When the reaction B-N + CH3OH → B-OCH3 + H-N of one molecule with one B-N bond in a-SiBCN (8 at.% H, Si28B24N54C8H10 supercell) (one scissile bond of 1.45 Å picked for a low-energy TS, attacked B centre bearing 3 N, departing N bearing 1 H and 2 B at 104° and 118° to the scissile bond) is calculated with rev-vdW-DF2 on r2SCAN+rVV10 geometries (remark: barely checked against measurements; the glass is a bond-switching model; this glass's gap and easiest reactions may be those of defects; probably about 0.2 eV too low, to judge by coupled cluster on molecules; the attacked bond doesn't fully break), the transition-state energy (relative to the free gas and the empty glass) is -0.75 eV. When the reaction Si-Si + HBr → Si-Br + H-Si of one molecule with one Si-Si bond in Si40O70 model of amorphous SiOₓ with x = 1.75 (at one 2.32 Å Si–Si bond selected for a low-lying TS, attacked centre linked to 3 O and 1 Si, leaving centre to 3 O and 1 Si with its back bonds at 104°, 114° and 115° to that bond) is calculated with r2SCAN on r2SCAN+rVV10 geometries (remark: barely checked against measurements; the glass is a bond-switching model; other bonds change too; probably about 0.2 eV too low, to judge by coupled cluster on molecules), the transition-state energy (relative to the free gas and the empty glass) is 1.10 eV and the activation barrier (from the molecule's lowest state beside the bond) is 1.20 eV. We ran RPBE//r2SCAN+rVV10 on the etch step Cl(g) → Cl (on its neighbour Si), with none of the surface's bonds parted (the first reaction of Cl• near the C-Si back bond of (*Si)2(*SiCl)CCl; C in place of the reacting Si atom) on Si(100)-(2×1):Cl with one Cl on each dimer atom (surface area of 1.18 nm² per cell) (remark: r2SCAN+rVV10 missed its lab check on barriers; another bond may react more easily; its electronic state is in doubt; semilocal DFT tends to lower or remove radicals' barriers; the etchant has already bound at the start; the saddle may be that of another motion; without the halogen atom's spin-orbit coupling) and found that its transition-state energy (relative to the separated reactants) is -0.73 eV. When the reaction Si-O + H2 → Si-H + H-O of one molecule with one Si-O bond in amorphous ZrSiO4 (at one 1.65 Å bond picked as typical, with the attacked Si bonded to 4 O, and the leaving O to 1 Si and 2 Zr at angles of 98° and 139° to the bond) is calculated with r2SCAN on r2SCAN+rVV10 geometries (remark: barely checked against measurements; a learned potential made the glass; probably about 0.2 eV too low, to judge by coupled cluster on molecules; the search is unsure in glasses with a metal; the attacked bond doesn't fully break), the transition-state energy (relative to the free gas and the empty glass) is 2.63 eV. When the reaction Ge-S + HCl → Ge-Cl + H-S of one molecule with one Ge-S bond in a-GeS2 (typical-bond average, N = 3) is calculated with rev-vdW-DF2 on r2SCAN+rVV10 geometries (remark: barely checked against measurements; a learned potential made the glass; probably about 0.2 eV too low, to judge by coupled cluster on molecules; at some sites a higher saddle may lie on the way), the transition-state energy (relative to the free gas and the empty glass) is 0.83 eV and the activation barrier (from the molecule's lowest state beside the bond) is 0.98 eV. When the reaction Al-O + NH3 → Al-NH2 + H-O of one molecule with one Al-O bond in a-Al2SiO5 (one typical site: 1.8 Å bond, attacked Al with 4 O neighbors, leaving O with 1 Si and 2 Al neighbors, angles to the bond 92° and 138°) is calculated with PBE0-D3(BJ) on r2SCAN+rVV10 geometries (remark: barely checked against measurements; a learned potential made the glass; other bonds change too; probably about 0.2 eV too low, to judge by coupled cluster on molecules; the search is unsure in glasses with a metal), the transition-state energy (relative to the free gas and the empty glass) is 2.72 eV and the activation barrier (from the molecule's lowest state beside the bond) is 2.92 eV. We ran RPBE//r2SCAN+rVV10 on the reaction O-H* + ZrCl4 → O-ZrCl3* + HCl (first ligand exchange) on hydroxylated α-Al2O3(0001), with 5.1 terminal OH and 5.1 bridging OH per nm² (in-plane supercell area of 1.37 nm²) (remark: r2SCAN+rVV10 missed its lab check on barriers) and found that its transition-state energy (relative to the separated reactants) is 1.54 eV and its reverse barrier (from the adsorbed products) is 0.42 eV. We ran rev-vdW-DF2 on r2SCAN+rVV10 geometries on the reaction Nb-O + CH3OH → Nb-OCH3 + H-O of one molecule with one Nb-O bond in a-Nb2O5 (at a typical Nb–O–Nb linkage of 136°, breaking bond 1.83 Å, target Nb bonded to 5 O, leaving O to 2 Nb) (remark: barely checked against measurements; a learned potential made the glass; other bonds change too; probably about 0.2 eV too low, to judge by coupled cluster on molecules; the search is unsure in glasses with a metal; the attacked bond doesn't fully break; includes a lasting rearrangement of the glass; the search may have missed a lower form) and found that its transition-state energy (relative to the free gas and the empty glass) is 0.69 eV. We ran r2SCAN on r2SCAN+rVV10 geometries on the reaction Si-O + H2 → Si-H + H-O of one molecule with one Si-O bond in a-La2Si2O7 (attack at Si with 4 O nearest neighbors, breaking a typical 1.63 Å bond to O, which has 1 Si and 2 La neighbors and bond angles of 103° and 134° with that bond) (remark: barely checked against measurements; a learned potential made the glass; other bonds change too; probably about 0.2 eV too low, to judge by coupled cluster on molecules; the search is unsure in glasses with a metal; the highest of 2 saddles) and found that its transition-state energy (relative to the free gas and the empty glass) is 2.66 eV. When the reaction Si-O + H2S → Si-SH + H-O of one molecule with one Si-O bond in organosilicate glass (SiCOH) with one methyl group to each Si (modelled as Si22C22O33H66) (at one 1.65 Å bond picked for a low product, with the attacked Si bonded to 3 O and 1 C, and the leaving O to 2 Si at an angle of 128° to the bond) is calculated with PBE0-D3(BJ) on r2SCAN+rVV10 geometries (remark: barely checked against measurements; the glass is a bond-switching model; probably about 0.2 eV too low, to judge by coupled cluster on molecules), the transition-state energy (relative to the free gas and the empty glass) is 1.68 eV and the activation barrier (from the molecule's lowest state beside the bond) is 1.92 eV. We ran r2SCAN+rVV10 on the reaction Si-O + HBr → Si-Br + H-O of one molecule with one Si-O bond in organosilicate glass (SiCOH) with CH3/Si = 1/3 (Si30C10O55H30 model) (for one reaction site picked to give a low-energy product, where O joining 2 Si at 151° is displaced from Si bonded to 3 O and 1 C, breaking a 1.63 Å bond) (remark: barely checked against measurements; the glass is a bond-switching model; probably about 0.2 eV too low, to judge by coupled cluster on molecules) and found that its transition-state energy (relative to the free gas and the empty glass) is 1.00 eV and its activation barrier (from the molecule's lowest state beside the bond) is 0.94 eV. We ran r2SCAN+rVV10 on the reaction Si-H + HBr → Si-Br + H2 of one molecule with one Si-H bond in H12Si108 model of a-Si:H with 10% H (cleaving one typical 1.5 Å bond, attacked Si center with r_Si–H = 1.50 Å and r_Si–Si = 2.33/2.35/2.48 Å, leaving H coordinated by 1 Si) (remark: barely checked against measurements; a learned potential made the glass; some cells of the glass have a lower form; probably about 0.2 eV too low, to judge by coupled cluster on molecules) and found that its transition-state energy (relative to the free gas and the empty glass) is 1.19 eV. We ran PBE0-D3(BJ) on r2SCAN+rVV10 geometries on the reaction Si-H + HBr → Si-Br + H2 of one molecule with one Si-H bond in Si-rich hydrogenated amorphous silicon nitride (a-SiN:H, 13 at.% H, Si52N56H16 supercell) (minimum encountered when sampling such bonds) (remark: barely checked against measurements; the glass is a bond-switching model; probably about 0.2 eV too low, to judge by coupled cluster on molecules; the molecule may have easier ways to react) and found that its transition-state energy (relative to the free gas and the empty glass) is -0.09 eV. When the etch step (*O)SiF3 + HF(g) + NH3(g) → *OH + NH3(g) + SiF4(g) (HF breaking the last Si-O back bond, with NH3 as the proton's relay) on SiO2(101) surface in the α-cristobalite phase with a silanol number of 4.9 OH/nm² (single silanols) (simulation cell of 1.63 nm²) is calculated with r2SCAN+rVV10 (remark: this method missed its lab check on barriers; a barrierless path may exist; a higher saddle may lie on the way; a lower path may exist; the saddle covers only a later part of the step), the transition-state energy (relative to the separated reactants) is -1.16 eV.